Rh2Zr4N (Fd-3m, no. 227) by RPBE (remark: −2.88 eV on another face) → O adsorption energy (RPBE) -3.518 eV
WLa7Rb24Sb16O48 (Cm, no. 8) by HSE06 → theoretical band gap 1.51 eV
Ru2Nd3B2N3 (I4/mmm, no. 139) by r2SCAN → E_f -1.15 eV atom⁻¹
ZnMgCa (Amm2, no. 38) by r2SCAN → theoretical band gap 0.00 eV